Formula & Space group & Case & Theory & E_form [eV/atom] & expt. \\
\hline
protoenstatite (magnesium metasilicate) & - & - & SCAN & -3.1 & formation enthalpy -3087.9 kJ/mol for Mg2Si2O6 (protoenstatite, 298 K) \\
lithium manganate(V) & Pnma & - & r2SCAN+U & -2.0 & - \\
CrCu11 & P2/c & - & r2SCAN & 0.0 & - \\
Fe3CoB3 & I-4m2 & - & r2SCAN & -0.1 & - \\
Ti4NbMoAl2 & Amm2 & - & r2SCAN & -0.3 & - \\
HfCuSi & Pnma & - & r2SCAN & -0.6 & - \\
germanium nitride & Cmcm & - & r2SCAN & 0.4 & Ge3N4 (phase not stated): formation enthalpy -0.0917 eV/atom (298 K) \\
Al6B & Pmmm & ISPIN = 1 & r2SCAN & 0.1 & - \\
FeTcO3 & P-1 & - & r2SCAN+U & -1.6 & - \\
Ti3VFe4Sb4 & P-43m & - & r2SCAN & -0.3 & - \\
rhombohedral LaCuO3 & - & - & r2SCAN & -2.3 & - \\
MgSn2As2 & R-3m & no spin & r2SCAN+rVV10 & -0.3 & - \\
Nb3NiSi2 & I4/mcm & - & r2SCAN & -0.6 & - \\
Sc5Sb3Te12 & C2/m & no spin & r2SCAN+rVV10 & -0.9 & - \\
Ni16OS15 & P-6m2 & - & r2SCAN & -0.5 & - \\
SrNi4Si & P4_2/mnm & - & r2SCAN & -0.2 & - \\
RbTiCdAs2 & Pnma & - & r2SCAN & -0.6 & - \\
RbBa3CrTiRu2O12 & Cmme & - & r2SCAN & -2.4 & - \\
SrSnNbN3 & Pnma & - & r2SCAN & -0.7 & - \\
AgCu2SbO4 & Immm & - & r2SCAN+rVV10 & -0.7 & - \\
Li5AlSe4 & P-42m & - & r2SCAN & -1.3 & - \\
TaMo2C2 & Pnma & - & r2SCAN & -0.3 & - \\
CsWTcO5F & Imma & - & r2SCAN+U & -2.2 & - \\
MoGa2Si & P4/nmm & - & r2SCAN & -0.1 & - \\